Simulation summary

Q: What does r2SCAN with spin–orbit coupling give for AgCuS (space group #63)?
A: The valence spin splitting is 0.00 meV, the valence spin splitting coefficient α is 0.00 eV Å, the conduction spin splitting is 0.00 meV and the conduction spin splitting coefficient α is 0.00 eV Å.

Task: estimate the r2SCAN result for Zr₄CoSi (space group #124).
Answer: nearest neighbours (Co–Co) 2.68 Å, nearest neighbours (Si–Si) 2.68 Å and nearest neighbours (Zr–Co) 2.73 Å